Calculated properties

hexagonal Li2Ba2PSb (P-6m2) by DFT (PBEsol) → lowest optical phonon at the zone centre (negative if imaginary) 62.99 cm⁻¹
SrMgHfPt2 (I-4m2) by PET-OMAD-S (machine-learned potential) → lowest optical phonon at the zone centre (negative if imaginary) 92.15 cm⁻¹